Calculated properties

crystal; space group; case; functional; outer atoms move out from slab middle (Sn) [Å]
orthorhombic SnO (tin monoxide); #64; (001) facet, top layer Sn, then O; r2SCAN+rVV10; 0.00